DFT results

crystal	system	theory	remark	result
amorphous oxide of In and Ga in the atomic ratio 1:5	O atom (bonded to 1 In and 2 Ga; 3.06 Å from the defect) at an O vacancy (charge 0; the missing O was bonded to 1 In and 2 Ga; nearest metals Ga at 1.5 Å, Ga at 1.7 Å, In at 2.2 Å, Ga at 3.5 Å and Ga at 3.6 Å)	r²SCAN	such values missed their lab check; a learned potential made the glass	NQCC C_Q for ¹⁷O 5.39 MHz; electric field gradient asymmetry parameter 0.87
amorphous In-Ga-Zn oxide (In:Ga:Zn = 1:4:1)	O atom (bonded to 1 In and 2 Ga; to 3 Ga without the defect; 3.50 Å from the defect) at interstitial H (charge +1; as a hydroxyl; nearest metals Ga at 2.4 Å, Ga at 2.6 Å, In at 2.6 Å, Zn at 2.8 Å and In at 3.3 Å)	r²SCAN	such values missed their lab check; a learned potential made the glass; includes a lasting rearrangement of the glass	NQCC C_Q for ¹⁷O 5.46 MHz; electric field gradient asymmetry parameter 0.30
amorphous Ga2O3	O atom (of a hydroxyl; neighbours Ga at 1.82 Å (which has 4 O), Ga at 2.04 Å (4 O); H at 0.979 Å; 0.98 Å from the defect) at interstitial H (charge -1; as a hydroxyl; nearest metals Ga at 2.4 Å, Ga at 2.6 Å, Ga at 3.0 Å, Ga at 3.4 Å and Ga at 3.4 Å)	LAK on r2SCAN geometries	such values missed their lab check; a learned potential made the glass; metals trap two of the electrons; includes a lasting rearrangement of the glass; the sign means little, as η is near 1	NQCC C_Q for ¹⁷O 7.17 MHz; electric field gradient asymmetry parameter 0.99
amorphous In-Zn oxide (In:Zn = 5:1)	O atom (bonded to 3 In and 1 Zn at 1.97 to 2.29 Å), defect-free, quenched sample 5	HSE06 on r2SCAN geometries	such values missed their lab check; a learned potential made the glass	NQCC C_Q for ¹⁷O 1.06 MHz
amorphous oxide of In and Zn in the atomic ratio 2:1	O atom (bonded to 4 In; 2.73 Å from the defect) at an O vacancy holding one H (charge +1; as H on metal; the missing O was bonded to 3 In and 1 Zn; nearest metals In at 2.1 Å, In at 2.2 Å, In at 2.5 Å, Zn at 2.7 Å and In at 3.6 Å)	HSE06 on r2SCAN geometries	such values missed their lab check; a learned potential made the glass; includes a lasting rearrangement of the glass	NQCC C_Q for ¹⁷O -2.17 MHz
amorphous In-Ga-Zn oxide (In:Ga:Zn = 1:3:6)	O atom (bonded to 4 Zn; 3.01 Å from the defect) at an O vacancy (charge +2; the missing O was bonded to 1 Ga and 2 Zn; nearest metals Zn at 2.3 Å, Zn at 2.4 Å, Ga at 2.5 Å, Zn at 2.9 Å and Ga at 3.0 Å)	r²SCAN	such values missed their lab check; a learned potential made the glass	NQCC C_Q for ¹⁷O 2.10 MHz; electric field gradient asymmetry parameter 0.59
a-InGaZnO (In:Ga:Zn = 10:1:1)	O atom (bonded to 3 In; 3.05 Å from the defect) at an O vacancy (charge 0; the missing O was bonded to 3 In and 1 Ga; nearest metals Ga at 1.7 Å, In at 1.9 Å, In at 2.4 Å, In at 2.9 Å and In at 3.5 Å)	HSE06 on r2SCAN geometries	such values missed their lab check; a learned potential made the glass	NQCC C_Q for ¹⁷O 4.37 MHz
amorphous oxide of In and Ga in the atomic ratio 1:1	O atom (bonded to 3 In and 1 Ga; to 3 In without the defect; 2.28 Å from the defect) at interstitial H (charge -1; as a hydroxyl; nearest metals In at 2.5 Å, In at 2.5 Å, In at 2.6 Å, In at 2.8 Å and Ga at 3.0 Å)	LAK on r2SCAN geometries	such values missed their lab check; a learned potential made the glass; metals trap two of the electrons, and in HSE06 such forms are almost never as stable as charge +1; includes a lasting rearrangement of the glass	NQCC C_Q for ¹⁷O -3.38 MHz
amorphous In-Ga oxide (In:Ga = 1:2)	O atom (bonded to 1 In and 2 Ga at 1.86 to 2.29 Å), defect-free, quenched sample 5	HSE06 on r2SCAN geometries	such values missed their lab check; a learned potential made the glass	NQCC C_Q for ¹⁷O 6.68 MHz
amorphous In-Zn oxide (In:Zn = 1:1)	O atom (of a hydroxyl; neighbours In at 2.08 Å (which has 5 O), In at 2.29 Å (6 O), In at 2.44 Å (6 O); H at 0.971 Å; 0.97 Å from the defect) at interstitial H (charge -1; as a hydroxyl; nearest metals In at 2.6 Å, In at 2.7 Å, In at 3.2 Å, In at 3.2 Å and In at 3.4 Å)	LAK on r2SCAN geometries	such values missed their lab check; a learned potential made the glass; it may ionize in a larger cell; metals trap two of the electrons, and in HSE06 such forms are almost never as stable as charge +1	NQCC C_Q for ¹⁷O -5.97 MHz; electric field gradient asymmetry parameter 0.33
a-InGaZnO (In:Ga:Zn = 5:1:3)	O atom (bonded to 2 In and 2 Zn; 2.65 Å from the defect) at an O vacancy holding two H (charge 0; as two H on metals; the missing O was bonded to 2 In, 1 Ga and 1 Zn; nearest metals Zn at 2.1 Å, Ga at 2.1 Å, In at 2.2 Å, In at 2.3 Å and In at 3.4 Å)	HSE06 on r2SCAN geometries	such values missed their lab check; a learned potential made the glass	NQCC C_Q for ¹⁷O 2.33 MHz
amorphous oxide of Ga and Zn in the atomic ratio 1:1	O atom (bonded to 2 Ga and 1 Zn; 3.52 Å from the defect) at interstitial H (charge -1; as H on metal; nearest metals Ga at 1.6 Å, Zn at 2.2 Å, Ga at 2.5 Å, Zn at 2.9 Å and Zn at 3.0 Å)	LAK on r2SCAN geometries	such values missed their lab check; a learned potential made the glass; usually not the lowest form at this charge; the sign means little, as η is near 1	NQCC C_Q for ¹⁷O 4.88 MHz
amorphous oxide of Ga and Zn in the atomic ratio 5:1	O atom (bonded to 2 Ga and 1 Zn at 1.84 to 2.03 Å), no defects, quench #8	HSE06 on r2SCAN geometries	such values missed their lab check; a learned potential made the glass	NQCC C_Q for ¹⁷O 5.32 MHz
amorphous oxide of Ga and Zn in the atomic ratio 1:5	O atom (bonded to 4 Zn; 3.72 Å from the defect) at an O vacancy (charge +2; the missing O was bonded to 1 Ga and 3 Zn; nearest metals Zn at 2.2 Å, Zn at 2.4 Å, Zn at 2.8 Å, Ga at 2.9 Å and Ga at 3.1 Å)	HSE06 on r2SCAN geometries	such values missed their lab check; a learned potential made the glass; includes a lasting rearrangement of the glass	NQCC C_Q for ¹⁷O 1.47 MHz
amorphous oxide of In and Zn in the atomic ratio 1:5	O atom (bonded to 2 In and 3 Zn; 3.88 Å from the defect) at an O vacancy holding two H (charge 0; as two H on metals; the missing O was bonded to 2 In and 2 Zn; nearest metals Zn at 1.9 Å, In at 2.2 Å, In at 2.5 Å, Zn at 2.7 Å and Zn at 3.6 Å)	HSE06 on r2SCAN geometries	such values missed their lab check; a learned potential made the glass	NQCC C_Q for ¹⁷O -1.37 MHz
amorphous oxide of Ga and Zn in the atomic ratio 2:1	O atom (bonded to 2 Ga and 1 Zn; 2.78 Å from the defect) at an O vacancy holding one H (charge +1; as H on metal; the missing O was bonded to 2 Ga and 2 Zn; nearest metals Ga at 1.7 Å, Ga at 2.2 Å, Zn at 2.5 Å, Zn at 2.5 Å and Zn at 2.9 Å)	HSE06 on r2SCAN geometries	such values missed their lab check; a learned potential made the glass	NQCC C_Q for ¹⁷O 6.57 MHz
amorphous oxide of In and Ga in the atomic ratio 2:1	O atom (bonded to 1 In and 2 Ga; 3.15 Å from the defect) at an O vacancy (charge +2; the missing O was bonded to 2 In and 1 Ga; nearest metals Ga at 1.9 Å, In at 2.5 Å, In at 2.8 Å, In at 3.2 Å and In at 3.6 Å)	r²SCAN	such values missed their lab check; a learned potential made the glass; includes a lasting rearrangement of the glass	NQCC C_Q for ¹⁷O 5.81 MHz; electric field gradient asymmetry parameter 0.33
a-InGaZnO (In:Ga:Zn = 2:1:3)	O atom (bonded to 1 In and 2 Zn; 3.14 Å from the defect) at an O vacancy (charge +2; the missing O was bonded to 1 Ga and 3 Zn; nearest metals Zn at 2.2 Å, Ga at 2.2 Å, Zn at 2.2 Å, Zn at 2.6 Å and Ga at 3.2 Å)	HSE06 on r2SCAN geometries	such values missed their lab check; a learned potential made the glass; includes a lasting rearrangement of the glass	NQCC C_Q for ¹⁷O 4.55 MHz
a-InGaZnO (In:Ga:Zn = 3:1:1)	O atom (bonded to 2 In and 1 Zn; 2.97 Å from the defect) at an O vacancy (charge 0; the missing O was bonded to 3 In and 1 Zn; nearest metals In at 2.0 Å, In at 2.1 Å, Zn at 2.5 Å, In at 2.7 Å and Zn at 2.9 Å)	LAK on r2SCAN geometries	such values missed their lab check; a learned potential made the glass; it may ionize in a larger cell	NQCC C_Q for ¹⁷O 4.20 MHz
a-InGaZnO (In:Ga:Zn = 1:1:4)	O atom (bonded to 1 In and 3 Zn; 2.73 Å from the defect) at interstitial H (charge -1; as H on metal; nearest metals Zn at 1.6 Å, Zn at 1.8 Å, Zn at 2.7 Å, Zn at 3.0 Å and Ga at 3.1 Å)	r²SCAN	such values missed their lab check; a learned potential made the glass; usually not the lowest form at this charge	NQCC C_Q for ¹⁷O 2.61 MHz; electric field gradient asymmetry parameter 0.81
amorphous In-Zn oxide (In:Zn = 1:2)	O atom (bonded to 2 In and 2 Zn; 2.73 Å from the defect) at an O vacancy (charge 0; the missing O was bonded to 1 In and 3 Zn; nearest metals Zn at 1.5 Å, Zn at 1.7 Å, Zn at 1.8 Å, In at 2.8 Å and In at 2.9 Å)	LAK on r2SCAN geometries	such values missed their lab check; a learned potential made the glass	NQCC C_Q for ¹⁷O 2.07 MHz
amorphous In₂O₃	O atom (bonded to 4 In; 2.91 Å from the defect) at interstitial H (charge -1; as a hydroxyl; nearest metals In at 2.6 Å, In at 2.7 Å, In at 2.7 Å, In at 2.8 Å and In at 2.9 Å)	r²SCAN	such values missed their lab check; a learned potential made the glass; it may ionize in a larger cell; metals trap two of the electrons, and in HSE06 such forms are almost never as stable as charge +1; includes a lasting rearrangement of the glass	NQCC C_Q for ¹⁷O -2.76 MHz; electric field gradient asymmetry parameter 0.89
a-InGaZnO (In:Ga:Zn = 3:2:1)	O atom (bonded to 2 In, 1 Ga and 1 Zn; 3.35 Å from the defect) at interstitial H (charge +1; as a hydroxyl; nearest metals In at 2.6 Å, In at 2.6 Å, Ga at 2.6 Å, Ga at 2.7 Å and In at 3.0 Å)	r²SCAN	such values missed their lab check; a learned potential made the glass	NQCC C_Q for ¹⁷O 3.24 MHz; electric field gradient asymmetry parameter 0.67
amorphous oxide of In and Ga in the atomic ratio 3:1	O atom (bonded to 2 In and 1 Ga at 1.82 to 2.13 Å), no defects, quench #8	r²SCAN	such values missed their lab check; a learned potential made the glass	NQCC C_Q for ¹⁷O 5.55 MHz; electric field gradient asymmetry parameter 0.73